DFT results

TaMo4 [I4/mmm], (112) surface
functional: r2SCAN
WF: 4.20 eV

MgMn4O8 [P-1]
functional: r2SCAN+U
ρ: 4.28 g/cm3
formation energy with respect to competing phases: 53 meV/atom

wurtzite ZnS, temperature: 300
functional: PBEsol
κ_L along the c axis at 300 K from the phonon BTE with PBEsol: 40.23 W m⁻¹ K⁻¹
lab value: ZnS (F-43m): thermal conductivity = 27.2 W/(m K) (298 K, multispectral-grade CVD)

orthorhombic Sr₆Fe(CN₂)₂N₃ [P2₁2₁2]
functional: r2SCAN
incompressibility: 61 GPa

rhombohedral WTe₂ [R3m]
functional: AMSET without the carriers' screening of phonons (r2SCAN's bands fitted to HSE06's, with spin-orbit coupling)
relative contribution of polar optical phonons to hole scattering in the pure crystal at 900 K: 56 %
p-type power factor anisotropy at 900 K (AMSET, best-axis peak over worst-axis value at the same doping): 11.7
p-type PF_max (AMSET, best axis, 900 K): 77.6 μW/(cm K²)
AMSET electrical conductivity at 900 K for a hole concentration of 10¹⁹ cm⁻³: 70 S/cm
AMSET-calculated mobility at 900 K for a hole concentration of 10¹⁹ cm⁻³: 43 cm2/V·s

tetragonal ZrNbMo [P4/nmm]
functional: r2SCAN+rVV10
formation enthalpy: -0.02 eV/atom

La6WO12 [R-3]
functional: r2SCAN
κ_ph,a (300 K, r2SCAN BTE): 3.25 W m⁻¹ K⁻¹
κ_ph(300 K) parallel to b from the Peierls–Boltzmann equation at the r²SCAN level: 3.25 W m⁻¹ K⁻¹
c-axis phonon thermal conductivity κ_ph at T = 300 K (Boltzmann transport equation, r²SCAN meta-GGA): 3.99 W m⁻¹ K⁻¹
cutoff MFP giving half of the total lattice thermal conductivity at 300 K by the BTE with the r2SCAN meta-GGA: 30.8 nm
average lattice thermal conductivity κ_L at 300 K without isotope scattering (Boltzmann transport equation, r2SCAN): 3.50 W m⁻¹ K⁻¹
Γ_4ph/Γ_total of heat-carrying phonons at 300 K (r2SCAN, BTE): 5.5 %

monoclinic NaAgGa₂O₄ [Pc]
functional: HSE06
theoretical direct band gap: 2.96 eV
ρ: 5.13 g/cm3
formation energy with respect to competing phases: 19 meV/atom

RaSi2O5 [C2/c]
functional: r2SCAN
electron effective mass for density of states calculations: 0.44 mₑ
valence-band DOS effective mass: 8.65 mₑ
minimum energy separation to the next conduction band for states near the CBM: 0.83 eV
electron effective mass in the lightest direction: 0.43 mₑ
m*_e along the heaviest axis: 0.46 mₑ
splitting between the spin-up and spin-down conduction band minima: 0.00 eV

CaIrSn2 [Cmcm]
functional: the Boltzmann equation for a metal (on r2SCAN's electron-phonon coupling, with PBEsol's spin-orbit correction)
electron MFP at 300 K: 8.4 nm
phonon-limited electrical resistivity at 300 K (r2SCAN, including any spin-orbit correction): 27.24 micro-ohm cm
300 K resistivity of 8-nm-wide square nanowires from r2SCAN, corrected for spin-orbit interaction where applicable: 32.6 micro-ohm cm
electron Drude lifetime τ_D at T = 300 K from r2SCAN, with spin–orbit correction if any: 13.0 fs
resistivity along the most resistive direction divided by that along the least resistive (r²SCAN, any spin-orbit correction included): 2.29
r2SCAN electron-phonon resistivity at 300 K in the lowest-resistivity direction, including any SOC correction: 18.50 micro-ohm cm

orthorhombic Zr₄SiC₂ [Cmcm]
functional: linear response in r2SCAN
electron-phonon coupling constant: 0.44

tetragonal BaZrN₂ [P4/nmm]
functional: r2SCAN
ρ: 5.83 g/cm3
formation energy with respect to competing phases: -136 meV/atom
cohesive energy E_c: 5.86 eV/atom

monoclinic LaMoO₄ [P2₁/c]
functional: HSE06
mean atomic volume: 13.3 Å³/atom

monoclinic NaAgV₂O₄F₄ [P2/c]
functional: r2SCAN
incompressibility: 61 GPa

cubic ordered GaAs₀.₇₅P₀.₂₅(311) surface [P-43m]
functional: r2SCAN+rVV10
surface energy per unit area: 1.09 J m⁻²

rhombohedral Hf₂V₃Co [R-3m]
functional: r2SCAN+rVV10
net magnetization: 0.00 μB per atom